Calculated properties

With PBEsol, we obtain for Ag4C4N4Te3S (Pm) (+4.5% biaxial strain in the (001) plane) an index of refraction at 589 nm of 2.550, an index of refraction at 193 nm of 1.633 and an imaginary part of the refractive index at 193 nm of 1.022. Calculations on rhombohedral Mo5Ta3 (R32, No. 155) with r²SCAN (remark: doubtful: two programs disagree under PBEsol) yield an index of refraction at 589 nm of 3.659 and an imaginary part of the refractive index at 589 nm of 4.409. With r²SCAN, we obtain for Mn2FePtPd2 (P4mm) (remark: not the ground state; doubtful: two programs disagree under PBEsol) an index of refraction at 589 nm of 2.293. With r²SCAN, we obtain for tetragonal Ta4TiW5 (P4/mmm, No. 123) (remark: doubtful: two programs disagree under PBEsol) an index of refraction at 589 nm of 2.724, an imaginary part of the refractive index at 589 nm of 2.656 and an imaginary part of the refractive index at 193 nm of 3.435. With r²SCAN, we obtain for tetragonal PbPd5Sb (P4/mmm, No. 123) (remark: doubtful) an index of refraction at 589 nm of 2.346. Calculations on monoclinic Au5Pd4 (C2/m, No. 12) with r²SCAN (remark: doubtful) yield an index of refraction at 589 nm of 2.239. With r²SCAN, we obtain for tetragonal Co2Ga2Hf2IrRh (P-4m2, No. 115) (remark: doubtful: two programs disagree under PBEsol) an index of refraction at 589 nm of 4.429 and an imaginary part of the refractive index at 193 nm of 2.610. Calculations on ZrAu5Ag2 (I4/mmm) with r²SCAN (remark: doubtful: two programs disagree under PBEsol) yield an index of refraction at 589 nm of 2.884, an imaginary part of the refractive index at 589 nm of 3.484 and an index of refraction at 193 nm of 1.241. With SCAN, we obtain for orthorhombic Au3Ge (Pmmn, No. 59) (remark: doubtful) an index of refraction at 589 nm of 2.872. With WC, we obtain for orthorhombic MgSe4Sn2Sr (Cmmm, No. 65) ((100) biaxial strain, ε = +3%) (remark: doubtful) an index of refraction at 589 nm of 3.543 and an imaginary part of the refractive index at 589 nm of 2.962. With HSE06, we obtain for tetragonal Ag2F8Sr (I422, No. 97) an index of refraction at 589 nm of 1.618, an imaginary part of the refractive index at 589 nm of 0.000, an index of refraction at 193 nm of 1.675 and an imaginary part of the refractive index at 193 nm of 2.124. With r²SCAN, we obtain for rhombohedral AgBrMg2O6 (R3, No. 146) (remark: doubtful: two programs disagree under PBEsol) an index of refraction at 589 nm of 2.541. Calculations on tetragonal MoNTa (P4/nmm, No. 129) (+2% strain applied along the [001] axis) with r²SCAN yield an index of refraction at 589 nm of 3.627 and an index of refraction at 193 nm of 1.503. With TM, we obtain for tetragonal Si2WZr2 (P4/mbm, No. 127) ((001) biaxial strain, ε = +2.4%) (remark: doubtful) an index of refraction at 589 nm of 3.611. Calculations on Sn2MgO3 (Pmn21) (+2% biaxial strain in the (001) plane) with r2SCANh (remark: doubtful) yield an index of refraction at 589 nm of 2.516. With r²SCAN, we obtain for tetragonal Co8Ta2TiW (P-4m2, No. 115) an index of refraction at 589 nm of 3.273 and an index of refraction at 193 nm of 1.231. With PBEsol, we obtain for tetragonal AlAu3 (I4/mmm, No. 139) an index of refraction at 589 nm of 2.064 and an imaginary part of the refractive index at 193 nm of 1.597. Calculations on tetragonal GeMg4O5 (I4/mmm, No. 139) (at 10 GPa) with r²SCAN yield an index of refraction at 589 nm of 2.078, an index of refraction at 193 nm of 2.064 and an imaginary part of the refractive index at 193 nm of 0.351. Calculations on tetragonal AlMo5W4 (P4/mmm, No. 123) with PBEsol (remark: doubtful: two programs disagree under PBEsol) yield an index of refraction at 589 nm of 3.232, an imaginary part of the refractive index at 589 nm of 3.818 and an imaginary part of the refractive index at 193 nm of 2.846. With r²SCAN, we obtain for ZrIrCuAl (P-43m) (remark: doubtful: two programs disagree under PBEsol) an index of refraction at 589 nm of 3.171. Calculations on monoclinic BiInS3Sb2Te3 (Cm, No. 8) (Cm configuration, 100% heteroatomic pairs) with rev-vdW-DF2 (remark: doubtful) yield an index of refraction at 589 nm of 4.693. With rMS-RPBEl, we obtain for monoclinic VW2 (P21/m, No. 11) (remark: doubtful) an index of refraction at 589 nm of 3.530. With HSE06, we obtain for tetragonal Ba3In2O6 (I4/mmm, No. 139) ((001) biaxial strain, ε = -0.8%) an index of refraction at 589 nm of 2.035, an imaginary part of the refractive index at 589 nm of 0.000, an index of refraction at 193 nm of 2.307 and an imaginary part of the refractive index at 193 nm of 0.379. With MN12-SX, we obtain for monoclinic Pb6S2SeTe3 (C2/m, No. 12) ((001) biaxial strain, ε = +1.5%) (remark: doubtful) an index of refraction at 589 nm of 5.647.